When Y2SiO5 (X2, C2/c) is measured, the bulk modulus is 108 GPa (ceramic). With r²SCAN, we obtain for Y2SiO5 (space group Pnma) a gap slope with pressure of 32.8 meV/GPa, a calculated gap slope with log volume of -5.25 eV, a calculated least direct gap slope with log volume of -1.30 eV and a hydrostatic bulk modulus of 160 GPa.
With r²SCAN, we obtain for Sc$_4$AgAl (space group C2/m, No. 12) a mean Bader charge (Ag) of -1.78 e and a mean Bader charge (Al) of -1.72 e.
With r²SCAN, we obtain for Sc3AgO (space group Cmcm) a states at the Fermi level of 0.82 per eV per atom.
With r²SCAN+U+rVV10, we obtain for InAlVCl$_6$ (space group P$\bar{3}$1c, No. 163) a mean electron mass of 1.40 m_e.
Calculations on URh₅Zn₂ (space group I4/mmm, No. 139) with r²SCAN yield an interband ε2 (0.5 eV) of 62, an interband ε2 (0.75 eV) of 57, an interband ε2 (1 eV) of 45, an interband ε2 (1.25 eV) of 40, an interband ε2 (1.5 eV) of 39 and an interband ε2 (2 eV) of 35.
Calculations on CeRhPO (space group P4/nmm, No. 129) with r²SCAN yield a volume of 16 Å³/atom.
Calculations on ordered Cs$_2$Rb$_{0.5}$Na$_{0.5}$Sb (space group P$\bar{6}$m2, No. 187) with r²SCAN+rVV10 yield a distance to the next valence band of 0.16 eV.
Calculations on Ba$_4$HfN$_4$ (space group P$\bar{1}$, No. 2) with HSE yield a calculated least direct gap of 1.82 eV, a calculated band gap with spin-orbit coupling of 1.82 eV and a calculated least direct gap with spin-orbit coupling of 1.82 eV.